Simulation summary

amorphous Si62Ca29P9 oxide by r²SCAN (remark: a learned potential made the glass) => static dielectric constant 6.45
La₀.₃₆Hf₀.₃₄Mg₀.₃O₁.₅₂ glass by r2SCAN with HSE06's shift (remark: a learned potential made the glass) => theoretical Tauc gap 5.43 eV, index of refraction at 633 nm 1.990
HfZrScYOxNy glass (Hf:Zr:Sc:Y = 63:16:14:7, O:N = 87:13) by r2SCAN+rVV10 (remark: a learned potential made the glass) => density (d) 7.862 g/cm³, modulus of elasticity in tension 135 GPa, ⟨CN_cation⟩ 6.17, mean bond length 2.133 Å, energy of formation from the elements -3.45 eV/atom
amorphous In30Zn29Sn27Ge14 oxide by r2SCAN+rVV10 (remark: a learned potential made the glass) => density (d) 6.146 g/cm³, modulus of elasticity in tension 102 GPa, ⟨CN_cation⟩ 5.21, mean bond length 2.049 Å, energy of formation from the elements -1.72 eV/atom
HfLaOxNy glass (Hf:La = 68:32, O:N = 73:27) by r2SCAN with HSE06's shift (remark: a learned potential made the glass) => theoretical Tauc gap 3.55 eV, index of refraction at 633 nm 2.257
amorphous Ge20Te74Se6 by r2SCAN with HSE06's shift (remark: a learned potential made the glass; this method failed a lab check: Tauc gap, between like materials) => theoretical Tauc gap 0.738 eV
In₀.₀₆Ge₀.₂₃Sb₀.₂₂Se₀.₄₉ glass by r2SCAN with HSE06's shift (remark: a learned potential made the glass) => index of refraction at 1550 nm 3.897
Sn₀.₁₄Ge₀.₄₇Te₀.₁₅S₀.₂₄ glass by r2SCAN+rVV10 (remark: a learned potential made the glass) => density (d) 4.913 g/cm³, modulus of elasticity in tension 41.7 GPa, average CN 3.24, mean bond length 2.570 Å, energy of formation from the elements -0.0748 eV/atom
Ti₀.₂₅Ge₀.₁₃Al₀.₀₅Te₀.₅₇O₁.₉₇₅ glass by r²SCAN (remark: a learned potential made the glass) => static dielectric constant 19.7
amorphous Al62B32Mg6 oxide by r2SCAN+rVV10 (remark: a learned potential made the glass) => density (d) 2.781 g/cm³, modulus of elasticity in tension 113 GPa, ⟨CN_cation⟩ 4.14, mean bond length 1.718 Å, energy of formation from the elements -2.98 eV/atom
glassy Cu₀.₆₇W₀.₃₃ by r²SCAN (remark: a learned potential made the glass) => density (d) 12.87 g/cm³, average CN 12.3, mean bond length 2.658 Å, energy of formation from the elements 0.327 eV/atom
Ga₀.₄Sn₀.₃₃In₀.₂₇O₁.₆₆ glass by r2SCAN with HSE06's shift (remark: a learned potential made the glass) => index of refraction at 633 nm 2.018
Mg₀.₄₄Al₀.₃B₀.₂₆O₁.₂₈ glass by r2SCAN+rVV10 (remark: a learned potential made the glass) => density (d) 2.801 g/cm³, modulus of elasticity in tension 106 GPa, ⟨CN_cation⟩ 4.28, mean bond length 1.839 Å, energy of formation from the elements -2.94 eV/atom
amorphous Zr37La31Al25Nb7 oxide by r2SCAN+rVV10 (remark: a learned potential made the glass) => density (d) 5.262 g/cm³, modulus of elasticity in tension 117 GPa, ⟨CN_cation⟩ 6.15, mean bond length 2.202 Å, energy of formation from the elements -3.55 eV/atom
amorphous Ga25Sb25In18Te32 by r2SCAN+rVV10 (remark: a learned potential made the glass) => density (d) 5.865 g/cm³, modulus of elasticity in tension 37.3 GPa, average CN 3.41, mean bond length 2.798 Å, energy of formation from the elements -0.166 eV/atom
Ge₀.₂₄As₀.₃₅Se₀.₄₁ glass by r2SCAN with HSE06's shift (remark: a learned potential made the glass) => index of refraction at 1550 nm 3.129
Ga₀.₃Ge₀.₁Te₀.₄₄Se₀.₁₆ glass by r2SCAN with HSE06's shift (remark: a learned potential made the glass) => index of refraction at 1550 nm 3.272
Ge₀.₃Te₀.₄₉Se₀.₂₁ glass by r2SCAN with HSE06's shift (remark: a learned potential made the glass; this method failed a lab check: Tauc gap, between like materials) => theoretical Tauc gap 0.797 eV
amorphous Ta54Al32Si9Hf5 oxide by r²SCAN (remark: a learned potential made the glass) => static dielectric constant 12.6
Hf₀.₅₁Al₀.₃₄La₀.₁₅O₁.₇₅₅ glass by r2SCAN+rVV10 (remark: a learned potential made the glass) => density (d) 7.247 g/cm³, modulus of elasticity in tension 144 GPa, ⟨CN_cation⟩ 5.95, mean bond length 2.107 Å, energy of formation from the elements -3.59 eV/atom
Ta₀.₇₃Ba₀.₂₇O₂.₀₉₅ glass by r2SCAN with HSE06's shift (remark: a learned potential made the glass) => theoretical Tauc gap 4.84 eV, index of refraction at 633 nm 2.010
amorphous Sb28Ge13Se59 by r²SCAN (remark: a learned potential made the glass) => static dielectric constant 19.8
Ge₀.₀₆As₀.₂₇Sb₀.₁Te₀.₄₆₇Se₀.₁₀₃ glass by r2SCAN+D3 (remark: a learned potential made the glass) => form. energy 0.0505 eV/atom
Si₀.₂₆Te₀.₁₂Se₀.₆₂ glass by r2SCAN with HSE06's shift (remark: a learned potential made the glass) => index of refraction at 1550 nm 2.390